Computed values

RbAgI₂ (I4̄m2) by TM -> calculated band gap 2.32 eV